Within r²SCAN+rVV10, the (100) surface of Cs2K2Sr2Ti3Ta2O14F2 (space group Fmm2) is found to have an ionization potential of 2.25 eV.
Within r²SCAN (on a learned potential's structures, which DFT didn't relax again where its forces were small, with any size correction from that potential's own relaxations), BiPaO₄ (space group I4₁/amd) (ion: O, by: vacancy, directions: 3) is found to have a migration barrier for O by vacancies in all three directions of 0.60 eV.
Within r²SCAN+rVV10, TlZr₂AsTe₂ (space group P3̄m1) is found to have a density of 7.48 g/cm³, an energy above competing phases of -10 meV/atom, a cohesive energy of 4.74 eV/atom and a states at Fermi level of 0.28 per eV per atom.
The (111) surface of MnAuSn (space group F-43m) was studied in r²SCAN, where its surface energy equals 1.00 J/m².
Within r²SCAN, Zn₇Ge(SH)₁₂F₄ (space group C2) is found to have a bulk modulus of 11 GPa.
Ni₆PtSn (space group Fm3̄m) was studied in r²SCAN, where its volume equals 12.2 Å³ per atom.
Within r²SCAN+U, CuMg₁₅O₁₆ (space group I4/mmm) is found to have a volume of 9.3 Å³ per atom.
As measured, Mg2TiO4 (Fd-3m) has a linear thermal expansion coefficient of 10.97 10⁻⁶/K (298 to 1273 K). normal spinel Mg2TiO4 (space group Fd-3m) was studied in r²SCAN, where its mean linear thermal expansion at 300 K in the full quasi-harmonic approximation by r2SCAN equals 7.3 10⁻⁶/K and its share of the positive part of the expansion at 300 K that modes with a negative Grüneisen parameter cancel, by r2SCAN equals 0.00 %.